gas-phase oxidative addition of HI to IrCl₃ to form IrHCl₃I; transition-state theory with Eckart tunneling on ωB97M-V//ωB97X-D3(BJ) (remark: this method missed its lab check on rates; overstated, as the saddle lies below the reactants; may be far slower at low pressure; strong spin-orbit coupling is left out); log10 of the rate constant in cm³ molecule⁻¹ s⁻¹ (100 °C, high-pressure limit) -9.7; log10 of the rate constant in cm³ molecule⁻¹ s⁻¹ (200 °C, high-pressure limit) -10.1; log10 of the rate constant in cm³ molecule⁻¹ s⁻¹ (300 °C, high-pressure limit) -10.5; log10 of the rate constant in cm³ molecule⁻¹ s⁻¹ (400 °C, high-pressure limit) -10.8
non-crystalline In–Ga–Zn oxide with [In]:[Ga]:[Zn] = 2:1:2, Zn atom (bonded to 4 O at 1.87 to 2.23 Å), pristine structure from quench run 5; HSE06 on r²SCAN geometries (remark: such values missed their lab check; a learned potential made the glass); quadrupole coupling C_Q of ⁶⁷Zn 31.6 MHz